Simulation summary

When Si3C2Ge (P3m1) is calculated with PET-OMat-S (machine-learned potential), the bulk elastic modulus is 134 GPa.
When InB3P4 (P-43m, no. 215) is calculated with RPBE+D3, the bulk elastic modulus is 119 GPa.
We ran DFT (r2SCAN) on YCd3 (Fm-3m) and found that its bulk elastic modulus is 65 GPa.
When VCr2Sn intermetallic (Fm-3m, no. 225) is calculated with SevenNet-0 (machine-learned potential), the bulk elastic modulus is 183 GPa.